First-principles data

formula & space group & system & functional & remark & result & expt. \\
\hline
Mg2SSe & R-3m & +0.5% biaxial strain in the (0001) plane & r2SCAN meta-GGA & without LO-TO splitting & highest Γ-point phonon frequency 348 cm-1 & - \\
In2GaAlSb3As & P1 & - & DFT-LDA & doubtful: it includes the strain energy of another functional's geometry & mixing enthalpy with respect to I$\bar{4}$ In$_{2}$GaAlAs$_{4}$ and I$\bar{4}$ In$_{2}$GaAlSb$_{4}$ 10.50 meV atom⁻¹ & - \\
ZrSn$_{2}$N$_{4}$ & R3m & - & PET-OMAD-S+D3(BJ) (machine-learned potential) & - & G$_{H}$ 65.42 GPa; VRH Young's modulus 176.1 GPa; elastic modulus C$_{11}$ 287.5 GPa; elastic modulus C$_{12}$ 159.6 GPa; elastic modulus C$_{13}$ 131.3 GPa; elastic modulus C$_{33}$ 296.3 GPa & - \\
NbTe$_{4}$ & P4/mcc & - & DFT-LDA & - & theoretical band gap E$_{g}$ 0.00 eV & band gap = 0 eV (metallic, no gap) \\
full-Heusler HfCo$_{2}$Ga & - & -3% uniaxial strain along [111] & BEEF-vdW & - & average volume per atom 13.6 Å³/atom & - \\
La2YCuO6 & P2/m & - & GGA-PBEsol & - & formation energy from the elements -2.77 eV per atom & - \\
RuNiCu4 & P4/mmm & - & GGA-PBEsol & doubtful & total EPC strength λ 0.483 & - \\
Hf3Sn & Pm-3m & - & rSCAN & doubtful & electronic density of states near the Fermi level (within about 0.2 eV) 0.759 states/eV per atom & - \\
Nb$_{5}$Ir & Cmmm & - & r2SCAN meta-GGA & - & formation energy from the elements -0.27 eV per atom & - \\
BaAlCu$_{2}$ & R3m & - & GGA-PBEsol & without LO-TO splitting & highest Γ-point phonon frequency 290 cm-1 & - \\
NaMg$_{2}$AlS$_{4}$ & I$\bar{4}$2m & - & HSE12s & - & theoretical band gap E$_{g}$ 4.56 eV & - \\
Ta$_{3}$Nb$_{2}$Rh & P4/mmm & - & r2SCAN meta-GGA & - & electronic density of states near the Fermi level (within about 0.2 eV) 0.781 states/eV per atom; Drude plasma energy ħω_p averaged over directions 5.733 eV; free-carrier plasma energy in the ab plane 6.299 eV; Drude plasma energy ħω_p along the c axis 4.387 eV; ρ × λ (directional average) 8.896 10⁻¹⁶ Ω m²; basal-plane resistivity scaling figure of merit (ρ$_{0λ}$) 7.254 10⁻¹⁶ Ω m² & - \\
wurtzite AlAs & P63mc & -3.6% uniaxial strain along [0001] & DD-PBE0 & - & theoretical direct band gap 1.869 eV & unstrained AlAs (F-43m): smallest direct gap = 3.02 eV (298 K, at zone centre) \\
ordered Cs$_{1.5}$Li$_{1.5}$Sb & R$\bar{3}$m & - & HSE06 hybrid DFT & without LO-TO splitting & highest Γ-point phonon frequency 448 cm-1 & - \\
ScCuSe2 & P-421m & on the lattice of ScCuS2 & HSE06 hybrid DFT & - & lowest zone-center optical phonon frequency (negative if imaginary) 66.08 cm-1 & - \\
Ag$_{2}$ZnSnTe$_{4}$ & I$\bar{4}$ & +1.5% biaxial strain in the (001) plane & HSE06 hybrid DFT & - & average volume per atom 32.7 Å³/atom & - \\
Rb2VF4 & I4/mmm & -0.5% biaxial strain in the (001) plane & r2SCAN meta-GGA & - & net spin moment 0.00 Bohr magnetons per atom & - \\
YTiSe & P4/nmm & - & GGA-PBEsol & without LO-TO splitting & highest Γ-point phonon frequency 267 cm-1 & - \\
HfMoGe & Pnma & - & SOGGA & - & average volume per atom 16.6 Å³/atom & - \\
In$_{3}$NAs$_{2}$ & P3m1 & -1% biaxial strain in the (10-10) plane & r2SCAN meta-GGA & - & c-axis length 9.971 Å; volumetric mass density 5.951 g/cm3; average nearest-neighbor distance 2.395 Å; shortest bond length from In to its first coordination sphere 2.156 Å; longest In–neighbour distance in the first coordination sphere 2.622 Å; strain perpendicular to the (10$\bar{1}$0) plane 1.067 % & - \\
CdHgO2 & Pmmn & - & optB88-vdW & - & electronic density of states near the Fermi level (within about 0.4 eV) 0.334 states/eV per atom & - \\
SeTe$_{2}$ & P1 & - & rVV10 & without LO-TO splitting & highest Γ-point phonon frequency 156 cm-1 & - \\
ordered Rb$_{0.5}$Na$_{0.5}$ZnSb & P$\bar{3}$m1 & - & HSE06 hybrid DFT & - & theoretical direct band gap 1.375 eV & - \\
LaCu$_{2}$AsP & I4mm & - & rev-vdW-DF2 & - & electronic density of states near the Fermi level (within about 0.2 eV) 0.341 states/eV per atom & - \\